Calculated properties

HSE06 hybrid DFT predicts that hexagonal Sn<sub>2</sub>CGe (P6<sub>3</sub>mc) has a theoretical energy gap of 0.0 eV.

r2SCAN+D3(BJ) gives rhombohedral lithium hafnium chloride (Li<sub>2</sub>HfCl<sub>6</sub>) (R-3) (-3% uniaxial deformation along [11-20]) a lowest ω<sub>opt</sub>(Γ) (< 0 if imaginary) of 91.54 1/cm.